Simulation summary

ωB97M-V//ωB97X-D3(BJ) predicts that the ligand redistribution In(CH3)3(g) + GeH4(g) → InH(CH3)2(g) + GeH3CH3(g) (remark: not checked against measurements) has a reaction enthalpy at 298 K of -8.4 kJ/mol, a Gibbs energy of reaction at 100 °C and 1 bar of -9.7 kJ/mol, a Gibbs energy of reaction at 200 °C and 1 bar of -10.7 kJ/mol, a Gibbs energy of reaction at 300 °C and 1 bar of -11.8 kJ/mol and a Gibbs energy of reaction at 400 °C and 1 bar of -13.0 kJ/mol.

r2SCAN with HSE06 band edges predicts that Nb on Y's site in YAl3N4 (Cm) (an ordered alloy) (remark: less sure for a partly filled d or f shell; the host's gap may be too narrow) has a transition level above valence band (+2/+1) of 2.70 eV, a transition level below conduction band (+2/+1) of 1.01 eV, a transition level above valence band (+1/0) of 3.19 eV and a transition level below conduction band (+1/0) of 0.52 eV.

optB86b-vdW on r2SCAN geometries gives In replacing Nb in niobium disilicide (P6222) (remark: not checked against measurements) a solution energy (against bulk In and bulk Nb) of 4.57 eV.

one-shot HSE06 on r2SCAN+rVV10 orbitals and geometries gives a free-standing (-111) slab of monoclinic (P21/c) HfO2 with 6 cation layers (with 2 H2O taken up on each face, doped with 1 La for Hf and 1 interstitial H per 44 Å² cell, dopants in the outermost cation layer) (remark: the same calculation in r2SCAN+rVV10 missed its lab check) a segregation energy from the film's middle (negative if favorable) of -1.757 eV per La.

ωB97M-V//r2SCAN+rVV10 gives the ligand transfer F* + AlCl(CH3)2 → CH3* + AlFCl(CH3), which hands CH3 to a top Al atom (originally bonded to 5 F) on α-AlF3(01-12) at its fivefold-coordinated site (1.92 nm² cell) (remark: not checked against measurements) an energy of the most strongly bound state found (relative to the separated reactants) of -2.22 eV and a reaction energy (from the most strongly bound state found to the separated products) of 3.07 eV.

binary-encounter-Bethe (BEB) theory on Hartree-Fock orbitals with an ωB97M-V threshold gives gaseous Ni(allyl)(hfac) (name: (allyl)(hexafluoroacetylacetonato)nickel) (remark: not checked against measurements; its ionization threshold is unsure) an electron-impact ionization rate coefficient (Maxwellian electrons, kT = 2 eV) of 3.8e-16 m³/s, an electron-impact ionization rate coefficient (Maxwellian electrons, kT = 3 eV) of 2.8e-15 m³/s, an electron-impact ionization rate coefficient (Maxwellian electrons, kT = 5 eV) of 1.9e-14 m³/s and an electron-impact ionization rate coefficient (Maxwellian electrons, kT = 10 eV) of 1.2e-13 m³/s.

ωB97M-V/SMD//B3LYP-D4 gives hydrolysis of the In–As bond in the InAs cluster model In(OH)2(H2O)-AsH2 by H2O in aqueous solution (1 further explicit water, in pure water, hydrolysis) (remark: this method missed its lab check; includes the metal's uptake of water; the metal may hold too few waters) a Gibbs energy of the reactant complex relative to the separated reactants (25 °C) of 0.7 kJ/mol, a Gibbs energy of the first transition state relative to the separated reactants (3 H transfers, 25 °C) of 104.8 kJ/mol, a Gibbs energy of the intermediate relative to the separated reactants (with the bond whole and no new group other than water on the metal, 25 °C) of 50.9 kJ/mol and a Gibbs energy of the second transition state relative to the separated reactants (In-As breaks, 25 °C) of 57.7 kJ/mol.

r2SCAN on r2SCAN+rVV10 geometries gives a vacuum-separated HfO2 (111) slab containing 5 cation planes and constructed from the non-centrosymmetric orthorhombic structure (space group Pca2_1) (polar axis c, with 3 HCl taken up on each face per 45 Å² cell) (remark: not checked against measurements; sensitive to the arrangement of H) a vacuum level at the polarization's positive face minus that at its negative face of -2.32 eV.

r2SCAN+rVV10//rev-vdW-DF2 predicts that the reaction Ti(N(CH3)2)3(Cp)* → Ti(N(CH3)2)2(Cp)* + N(CH3)2* on N/Ti-terminated TiN(100) (remark: the same calculation in rev-vdW-DF2 missed its lab check) has an activation barrier from the adsorbed reactant of 1.44 eV.

harmonic transition-state theory on rev-vdW-DF2 predicts that the reaction Al(CH3)2Cl* → Al(CH3)2* + Cl* on Al-terminated RuAl(100) precovered with 1.9 PF3 per nm² (1.07 nm² cell) (remark: this method missed its lab check on clean surfaces' barriers; an adsorbed state may be short-lived; may be too fast, as any rise to the separated fragments isn't counted) has a log10 of the forward rate constant in s⁻¹ (200 °C) of 8.4, a log10 of the forward rate constant in s⁻¹ (300 °C) of 9.2 and a log10 of the forward rate constant in s⁻¹ (400 °C) of 9.8.

LC-ωPBE predicts that a Ge dangling bond with two Ge and one Si back-bond near the SiO2/Si0.25Ge0.75(001) interface, the Si0.25Ge0.75 relaxed (0.5 Å into the Si0.25Ge0.75 from interface 2, total charge 0, reaction: Ge• + HCl → Ge-Cl + H) (remark: one path at one site in one model; the released atom ends up bonded, not free; an end point may not be fully relaxed; more than one step, with one saddle converged; the path dips below its start; the reactants have a lower arrangement; not checked against measurements) has a forward barrier of 0.70 eV.

r2SCAN+rVV10 predicts that the reaction O(surface) + 2 HF(g) → 2 F(surface) + H2O(g) on anatase TiO2(101), fluorinated (5.2 terminal + 5.2 bridging F nm⁻²), with 0.9 O nm⁻² each exchanged for 2 F (1.16 nm² cell) (remark: not checked against measurements; a rebuilt layer, which a real surface needn't reach) has a mean reaction energy (from zero up to this coverage) of -0.28 eV.

r2SCAN with a full core hole predicts that an O atom (neighbours Ga at 1.85 Å (which has 4 O), Zn at 1.97 Å (3 O), Zn at 2.04 Å (5 O), Zn at 2.21 Å (4 O); 2.92 Å from the defect) at an O vacancy (charge 0; the missing O was bonded to 1 Ga and 3 Zn; nearest metals Ga at 1.6 Å, Zn at 1.6 Å, Zn at 2.1 Å, Zn at 2.4 Å and Ga at 3.4 Å) in amorphous InGaZnO_x (In/Ga/Zn molar ratio 1/3/6) (remark: such values missed their lab check; a learned potential made the glass) has a shift of the onset of the O K-edge absorption (relative to the same atom without the defect) of -0.10 eV and a shift of the centroid of the O K-edge absorption (relative to the same atom without the defect) of 0.19 eV.

optB88-vdW//rev-vdW-DF2 gives the reaction cyclo[CCHCHCHCH]* → cyclo[CCCHCHCH]* + H* on Si-terminated PtSi(011) (axes b < a < c) precovered with 12.7 Pt per nm² (1.58 nm² cell) (remark: the same calculation in rev-vdW-DF2 missed its lab check on clean surfaces' barriers; the layer has a lower arrangement that the search missed; the surface itself rearranges; counts from the reactant's rearranged layer; the top may be too high, as its layer is in a higher form than the reactant's; the layer is metastable) an energy of the transition state less that on the clean surface, both relative to the gas of -0.05 eV.

r2SCAN+rVV10 gives a 3-atom Zn cluster on Si(100)-(2×1), with one H on each dimer atom (lowest form found, unreacted with the surface) (remark: this method missed its lab check) a binding energy per atom against isolated adatoms (positive if bound) of 0.19 eV, an energy to detach one atom as an isolated adatom of 0.35 eV, an energy per atom relative to the bulk metal of 1.22 eV and a binding energy per atom against free atoms (positive if bound) of 0.47 eV.

HSE06 on r2SCAN+rVV10 geometries predicts that a 6-layer stack of BN in Ab Ca Ab Bc Ab Bc stacking (sites lettered from the bottom, anions in capitals) (remark: not checked against measurements) has a mean electrostatic potential at layer 2's atoms minus layer 1's (from the bottom) of -87.2 mV, a mean electrostatic potential at layer 3's atoms minus layer 2's (from the bottom) of 116.1 mV, a mean electrostatic potential at layer 4's atoms minus layer 3's (from the bottom) of 115.1 mV, a mean electrostatic potential at layer 5's atoms minus layer 4's (from the bottom) of -112.8 mV and a mean electrostatic potential at layer 6's atoms minus layer 5's (from the bottom) of 87.9 mV.

HSE06 on r2SCAN geometries predicts that an O atom (bonded to 1 In, 1 Ga and 2 Zn at 1.85 to 2.19 Å) in amorphous InGaZnO_x (In/Ga/Zn molar ratio 2/3/1) (defect-free, quenched sample 3) (remark: such values missed their lab check; a learned potential made the glass) has a quadrupole coupling C_Q of ¹⁷O of -2.99 MHz.

G0W0@ωB97X-D3(BJ)//ωB97X-D3(BJ) predicts that gaseous HfCp2Me (name: bis(cyclopentadienyl)(methyl)hafnium) (remark: not checked against measurements) has a binding energy of occupied level 13 (counted from the highest, with levels of like energy grouped) of 20.5 eV, a binding energy of occupied level 14 (counted from the highest, with levels of like energy grouped) of 22.5 eV, a binding energy of occupied level 15 (counted from the highest, with levels of like energy grouped) of 26.9 eV, a binding energy of occupied level 16 (counted from the highest, with levels of like energy grouped) of 38.8 eV and a binding energy of occupied level 17 (counted from the highest, with levels of like energy grouped) of 39.1 eV.

ωB97X-D3(BJ) predicts that the gas-phase reaction of Rh(Me-amd)(CO) with SiH2Cl2 by oxidative addition to form Rh(Me-amd)(SiH2Cl)Cl(CO) (Me-amd: N,N'-dimethylacetamidinate) has a Hirshfeld charge on the Rh in the product of 0.33 e.

rev-vdW-DF2 predicts that an antiparallel bilayer of GaSe-type InTe sliding from AbbA BaaB to AbbA CbbC stacking (sites lettered from the bottom, anions in capitals) (remark: not checked against measurements; sensitive to the choice of valence shells) has an interlayer binding energy (in AbbA CbbC stacking) of 15.96 meV/Å², a sliding barrier (out of AbbA CbbC stacking) of 31.63 meV per unit cell, a sliding barrier per area (out of AbbA CbbC stacking) of 1.954 meV/Å², a sliding barrier (out of AbbA BaaB stacking) of 19.66 meV per unit cell and a peak interlayer shear stress (out of AbbA CbbC stacking) of 395 MPa.

PBEsol on r2SCAN geometries predicts that Sc diffusion by exchange with a vacancy in titanium (P63/mmc) (on Ti's site, paired with a vacancy of Ti) (remark: not checked against measurements; a structure wasn't relaxed in its final electronic state) has a migration barrier (in all three dimensions) of 0.57 eV, a top of the highest hop in which the guest moves (above the lowest guest-vacancy pair) of 0.23 eV and a solute-vacancy binding energy (positive if they attract) of 0.16 eV.

HSE06 predicts that Tc replacing Si in low quartz (silica) (net spin 4 μB at charge -1 and 3 μB at charge -2) (remark: such barriers missed their lab check, and real ones can be far lower) has a classical capture barrier from the configuration-coordinate curves (electron capture at charge -1) of 0.04 eV and a Marcus capture barrier (electron capture at charge -1) of 0.04 eV.

r2SCAN predicts that an O atom (bonded to 4 Ga at 1.89 to 2.17 Å) in In-Ga-O in the amorphous phase (In:Ga at. ratio 1:1) (defect-free, quenched sample 5) (remark: such values missed their lab check; a learned potential made the glass) has a quadrupole coupling C_Q of ¹⁷O of 3.05 MHz and a field-gradient asymmetry η of 0.41.

rev-vdW-DF2 with spin-orbit coupling predicts that an antiparallel GaSe-type AlS/HfS2 heterobilayer (AlS on top) in AbC/AccA stacking (sites lettered from the bottom, anions in capitals, strained to a common lattice) (remark: not checked against measurements) has a valence band maximum relative to the vacuum above (at 0.27 of the way from Γ to K) of -6.294 eV, a share of the valence band maximum on layer 1 from the bottom of 18 %, a share of the valence band maximum on layer 2 from the bottom of 82 %, a conduction band minimum relative to the vacuum above (at M) of -5.345 eV, a share of the conduction band minimum on layer 1 from the bottom of 99 % and a share of the conduction band minimum on layer 2 from the bottom of 1 %.